[DFT (r2SCAN)] orthorhombic TaTiAl6 (Cmmm) (remark: doubtful: it includes the strain energy of another functional's geometry): energy of mixing from TiAl3 and TaAl3 in the I4/mmm structure = -4.677 meV/atom